Calculated properties

## CdZnS2 (R3m)
PET-OMAD-S (machine-learned potential) results
formation enthalpy: -0.70 eV atom⁻¹

## orthorhombic YScIn$_{2}$N$_{4}$ (Fmmm)
DFT (LDA) results
remark: doubtful: it includes the strain energy of another functional's geometry
formation enthalpy: -1.09 eV atom⁻¹

## orthorhombic TaVO$_{5}$ (Cmmm)
DFT-PBE results
formation enthalpy: -2.41 eV atom⁻¹

## cubic ordered In$_{0.75}$Ga$_{0.25}$P (P$\bar{4}$3m)
PBE+D3 results
formation enthalpy: -0.29 eV atom⁻¹

## tetragonal ZrO$_{2}$ (P4$_{2}$/nmc)
SevenNet-0+D3(BJ) (machine-learned potential) results
formation enthalpy: -3.41 eV atom⁻¹
measured: ZrO2 (monoclinic, P21/c): formation enthalpy = -1101 kJ/mol

## orthorhombic NaSe$_{2}$NbO$_{7}$ (Cmcm)
DFT (LDA) results
remark: doubtful: it includes the strain energy of another functional's geometry
formation enthalpy: -1.86 eV atom⁻¹

## cubic Y$_{3}$InP$_{4}$ (Pm$\bar{3}$m)
PET-MAD-S 1.6 (machine-learned potential) results
formation enthalpy: -1.38 eV atom⁻¹

## monoclinic CsKH$_{4}$SO$_{5}$ (Cm)
PBEsol+D3(BJ) results
remark: doubtful: it includes the strain energy of another functional's geometry
formation enthalpy: -1.54 eV atom⁻¹

## KLiSe2 (P63/mmc)
DFT (LDA) results
remark: doubtful: it includes the strain energy of another functional's geometry
formation enthalpy: -0.88 eV atom⁻¹

## cubic AgAlCr$_{4}$S$_{8}$ (F$\bar{4}$3m)
MACE-MPA-0 (machine-learned potential) results
formation enthalpy: -0.72 eV atom⁻¹

## In2Al2SbAs3 (R3m)
PET-OMat-S (machine-learned potential) results
formation enthalpy: -0.26 eV atom⁻¹

## monoclinic WIr$_{3}$O$_{8}$ (C2/m)
DFT-PBEsol results
formation enthalpy: -1.16 eV atom⁻¹

## TaWAl6 (P-6m2)
PET-MAD-S 1.6 (machine-learned potential) results
formation enthalpy: -0.10 eV atom⁻¹

## CrMoN2 (Cc)
DFT-r2SCAN results
remark: doubtful: it includes the strain energy of another functional's geometry
formation enthalpy: -0.49 eV atom⁻¹

## monoclinic TaSnS$_{2}$Se$_{2}$ (C2/m)
DFT (LDA) results
remark: doubtful: it includes the strain energy of another functional's geometry
formation enthalpy: -0.68 eV atom⁻¹

## orthorhombic V$_{2}$TaMoSi$_{4}$ (Pmm2)
DFT-PBEsol results
formation enthalpy: -0.35 eV atom⁻¹